Q: What does r2SCAN+rVV10 give for AlCu2GaTe4 in I-42m?
A: The formation energy per atom is -0.35 eV/atom.